Simulation summary

When orthorhombic CoNbTa (space group Fmmm) is calculated with DFT-HSE06 (remark: doubtful: it includes the strain energy of another functional's geometry), the ΔHf is -0.01 eV per atom. When tetragonal In2MgSiO6 (space group I4/m) is calculated with DFT (LDA), the ΔHf is -2.34 eV per atom.